Ag8Al (I4/mmm), biaxial ε_∥ = -1.5%, (110) plane
functional: r2SCAN+SOC
density of electronic states g(E) within roughly 0.2 eV on either side of the Fermi level: 0.262 states/eV per atom
energy difference ΔE with respect to the unstrained lattice: 2.746 meV atom⁻¹
mean in-plane stress σ_∥ (positive = tensile): -1.610 GPa

Ir2CuZn5 (I4/mmm)
functional: r2SCAN+rVV10
remark: doubtful: the average over energy may be far from the value at the Fermi level itself, and can even change the other way
density of electronic states g(E) within roughly 0.2 eV on either side of the Fermi level: 0.352 states/eV per atom

BaPdSi3 (I4mm)
functional: r2SCAN+SOC
density of electronic states g(E) within roughly 0.2 eV on either side of the Fermi level: 0.366 states/eV per atom

Y2HfO3 (I4/mmm)
functional: HISS
density of electronic states g(E) within roughly 0.2 eV on either side of the Fermi level: 0.207 states/eV per atom

BaIr2Sn2 (I4/mmm)
functional: r2SCAN+rVV10
density of electronic states g(E) within roughly 0.2 eV on either side of the Fermi level: 0.295 states/eV per atom

ScRh2Si2 (I4/mmm), using the ScCu2Si2 cell parameters
functional: SCAN
density of electronic states g(E) within roughly 0.2 eV on either side of the Fermi level: 0.357 states/eV per atom

PdPt5Ag2 (Immm), uniaxial [001] strain of -0.8%
functional: HISS
density of electronic states g(E) within roughly 0.2 eV on either side of the Fermi level: 0.608 states/eV per atom
energy difference ΔE with respect to the unstrained lattice: 0.525 meV atom⁻¹
uniaxial stress σ (positive in tension): -1.138 GPa

Fe2Ni2Tl (R-3m)
functional: r²SCAN
density of electronic states g(E) within roughly 0.2 eV on either side of the Fermi level: 0.837 states/eV per atom
spin polarization near E_F: -63.90 %
highest spin magnetic moment among all atomic sites: 3.079 μ_B

ZrRuPdSi2 (I-4m2)
functional: HISS
density of electronic states g(E) within roughly 0.2 eV on either side of the Fermi level: 0.303 states/eV per atom

Zr4AuGe (I422)
functional: r2SCAN+SOC
density of electronic states g(E) within roughly 0.2 eV on either side of the Fermi level: 1.065 states/eV per atom

WMo2 (Fd-3m), using the WCr2 cell parameters
functional: GGA-PBEsol
density of electronic states g(E) within roughly 0.2 eV on either side of the Fermi level: 0.938 states/eV per atom

TaW2Ru2 (I4/mmm)
functional: PBEsol+SOC
density of electronic states g(E) within roughly 0.2 eV on either side of the Fermi level: 1.110 states/eV per atom